a rearranged form of fluorinated wurtzite ZnO(10-10), with F, after adsorbing 0.7 HF per nm², 1.34 nm² cell by r2SCAN+rVV10 (remark: a rebuilt layer, which a real surface needn't reach) => ⟨Q_Bader⟩ for added F bound to 3 Zn, the highest of which is more than 0.6 Å above it -0.79 e, average distance between added F and its bonded Zn neighbors (3 in all, at least one more than 0.6 Å above it) 2.109 Å
clean (110) surface of InP following HF adsorption to a coverage of 8.2 molecules/nm², 1.47 nm² cell by r2SCAN+rVV10 (remark: a rebuilt layer, which a real surface needn't reach) => ⟨q_Bader⟩, added H, CN_P = 1 -0.49 e, mean H-P bond length for added H bonded to 1 P 1.421 Å
hydroxylated rutile SnO2(110), with 4.7 terminal OH and 4.7 bridging OH per nm², after adsorbing 6.2 HF per nm², 1.29 nm² cell by r2SCAN+rVV10 (remark: sensitive to the slab's thickness) => ⟨q_Bader⟩, added H, CN_O = 1 0.64 e, mean H-O bond length for added H bonded to 1 O 0.976 Å
Cl-substituted, OH-terminated amorphous Al2O3 (rearranged, 1.8 OH nm⁻² replaced), 1.11 nm² cell by r2SCAN+rVV10 (remark: a rebuilt layer, which a real surface needn't reach; one patch of a glass that a learned potential made) => ⟨q_Bader⟩, added Cl, CN_Al = 1 -0.83 e, mean Cl-Al bond length for added Cl bonded to 1 Al 2.160 Å
initially clean anatase TiO2(101) after adsorption of 1.7 HF/nm², 1.16 nm² cell by r2SCAN+rVV10 => ⟨q_Bader⟩, added F, CN_Ti = 1 -0.64 e, mean F-Ti bond length for added F bonded to 1 Ti 1.790 Å
monolayer MoS2, after adsorbing 11.5 Cl per nm², 1.40 nm² cell by r2SCAN+rVV10 (remark: a rebuilt layer, which a real surface needn't reach) => ⟨q_Bader⟩, added Cl, CN_Mo = 1 -0.43 e, mean Cl-Mo bond length for added Cl bonded to 1 Mo 2.310 Å
pre-fluorinated monoclinic ZrO2(-111) (rearranged, F-bearing) that has lost 3.0 O/nm² and gained 2 F in place of each lost atom, 1.33 nm² cell by r2SCAN+rVV10 (remark: a rebuilt layer, which a real surface needn't reach) => ⟨Q_Bader⟩ for added F bound to 3 Zr, the highest of which is more than 0.6 Å above it -0.79 e, average distance between added F and its bonded Zr neighbors (3 in all, at least one more than 0.6 Å above it) 2.305 Å
restructured, fluorinated β-Ga2O3(010) surface bearing terminal and bridging fluorine, after uptake of 5.8 HF molecules per nm², 1.37 nm² cell by r2SCAN+rVV10 (remark: a rebuilt layer, which a real surface needn't reach) => ⟨q_Bader⟩, added F, CN_Ga = 2 -0.76 e, mean F-Ga bond length for added F bonded to 2 Ga 1.926 Å
hydroxylated m-HfO2(001) (7.6 bridging OH/nm²) after adsorption of 5.7 HF/nm², 1.05 nm² cell by r2SCAN+rVV10 (remark: a rebuilt layer, which a real surface needn't reach) => ⟨q_Bader⟩, added H, CN_O = 1 0.64 e, mean H-O bond length for added H bonded to 1 O 0.975 Å
initially bare bixbyite In2O3(111), after replacing 3.4 O per nm² by 2 Br each, 1.78 nm² cell by r2SCAN+rVV10 (remark: a rebuilt layer, which a real surface needn't reach) => ⟨q_Bader⟩, added Br, CN_In = 3 -0.57 e, mean Br-In bond length for added Br bonded to 3 In 2.835 Å
α-quartz SiO2(0001) after exchange of 1.4 O/nm² for F at a F:O ratio of 2:1, starting from the bare siloxane termination, 1.44 nm² cell by r2SCAN+rVV10 => ⟨q_Bader⟩, added F, CN_Si = 1 -0.87 e, mean F-Si bond length for added F bonded to 1 Si 1.570 Å
AlN(10-10), with one OH on each top Al and one H on each top N, after adsorbing 4.3 HCl per nm², 0.93 nm² cell by r2SCAN+rVV10 (remark: a rebuilt layer, which a real surface needn't reach; the starting surface has a lower form) => ⟨q_Bader⟩, added Cl, CN_Al = 1 -0.83 e, mean Cl-Al bond length for added Cl bonded to 1 Al 2.081 Å
bare Cu(100) following bromine adsorption, 7.9 × 10¹⁴ cm⁻² Br added, 1.01 nm² cell by r2SCAN+rVV10 => ⟨q_Bader⟩, added Br, CN_Cu = 4 -0.44 e, mean Br-Cu bond length for added Br bonded to 4 Cu 2.540 Å
H-covered Si(100) at 8.5 H atoms/nm², starting from the clean p(2×2) buckled-dimer surface, 1.18 nm² cell by r2SCAN+rVV10 (remark: a rebuilt layer, which a real surface needn't reach) => ⟨q_Bader⟩, added H, CN_Si = 1 -0.67 e, mean H-Si bond length for added H bonded to 1 Si 1.492 Å
bare Ni(111) following sulfur adsorption, 19.2 × 10¹⁴ cm⁻² S added, 0.62 nm² cell by r2SCAN+rVV10 (remark: a rebuilt layer, which a real surface needn't reach; its electronic state is in doubt) => ⟨q_Bader⟩, added S, CN_Ni = 3 -0.45 e, mean S-Ni bond length for added S bonded to 3 Ni 2.131 Å
TiN(111), with a full layer of O in the places of the next N, after adsorbing 3.2 F per nm², 0.93 nm² cell by r2SCAN+rVV10 (remark: a rebuilt layer, which a real surface needn't reach) => ⟨q_Bader⟩, added F, CN_Ti = 1 -0.61 e, mean F-Ti bond length for added F bonded to 1 Ti 1.753 Å